Simulation summary

compound, space group, case, method, remark, result
Ni4CaAsP2, P4/mmm, "neutral P vacancy defect (v_P), relative to the pure elements, supercell of 32 atoms", r2SCAN+SOC, doubtful: it includes the strain energy of another functional's geometry, E_f 2.67 eV
MoWGeSi3, Cmcm, "(010) surface, film 7.9 angstroms in thickness", HSE, -, density of states N(E) averaged over approximately E_F ± 0.2 eV 0.234 states/eV per atom